Simulation summary

Within rev-vdW-DF2, the band of the O-H stretch of hydrogen-bonded OH bonded to Hf and Si (one mode per cell) at the reacting site after the step Hf-O-H* + InMe3 → Hf-O-InMe2* + CH4 (earlier: HfCl4 binds at O-H and loses Cl as HCl, then H2O replaces the grafted group's Cl with OH, releasing HCl (three times)) on α-cristobalite SiO2(101) slab bearing 4.9 single silanols (≡Si-OH) per square nanometer of surface (simulation cell of 1.6 nm²) (remark: the product may have lower forms) is found to have an average bond length for the stretching mode of 0.983 Å.